- La₄O₁₂Ti₃ (R3̄): r2SCAN meta-GGA calculated Kane energy at the minimum direct band gap 0.23 eV